Simulation summary

PW91 run on Au3Ag in C2/m, (010) surface, 8.6 Å film finished: near-Fermi-level density of states (DOS, window half-width ≈ 0.2 eV) = 0.253 states/eV per atom
optB86b-vdW run on Ge2SiC in Pmn2_1, (100) slab, t_film = 9.3 Å finished: near-Fermi-level density of states (DOS, window half-width ≈ 0.2 eV) = 0.264 states/eV per atom
r2SCAN+SOC run on TaN in P6_3/mmc finished: near-Fermi-level density of states (DOS, window half-width ≈ 0.2 eV) = 0.148 states/eV per atom
DFT-r2SCAN run on Ru, slab cut parallel to the (111) plane, thickness ≈ 11 Å, Ir substituted for the outermost Ru finished: near-Fermi-level density of states (DOS, window half-width ≈ 0.2 eV) = 1.067 states/eV per atom
AM05 run on TaP4 in P4/mmm, (101) slab, t_film = 5.4 Å finished: near-Fermi-level density of states (DOS, window half-width ≈ 0.2 eV) = 0.447 states/eV per atom
PW91 run on L21 MnCo2Ti, (110) slab, t_film = 8.3 Å (remark: doubtful) finished: near-Fermi-level density of states (DOS, window half-width ≈ 0.2 eV) = 0.773 states/eV per atom, near-EF spin polarization = -6.31 %, maximum atom-resolved spin moment = 3.351 Bohr magnetons
DFT-PBEsol run on Fe3Sn in P63/mmc, (0001) surface, 4.3 Å film finished: near-Fermi-level density of states (DOS, window half-width ≈ 0.2 eV) = 1.132 states/eV per atom, near-EF spin polarization = -61.26 %, maximum atom-resolved spin moment = 2.508 Bohr magnetons
DFT-PBE run on PtSb2 in P-3m1, (11-20) slab, t_film = 7.9 Å finished: near-Fermi-level density of states (DOS, window half-width ≈ 0.2 eV) = 0.637 states/eV per atom
PBE+rVV10L run on beta-MoGe2 in I4/mmm, (001) slab, t_film = 8.2 Å finished: near-Fermi-level density of states (DOS, window half-width ≈ 0.2 eV) = 0.696 states/eV per atom
DFT-PBEsol run on δ-AuSn in P63/mmc, (10-10) surface, 15.0 Å film finished: near-Fermi-level density of states (DOS, window half-width ≈ 0.2 eV) = 0.427 states/eV per atom
DFT-PBE run on Pb3CSe in P3m1, nanosheet, 1L nanosheet finished: near-Fermi-level density of states (DOS, window half-width ≈ 0.2 eV) = 0.424 states/eV per atom
DFT-PBEsol run on AlCuLi2As2 in R3m finished: near-Fermi-level density of states (DOS, window half-width ≈ 0.2 eV) = 0.068 states/eV per atom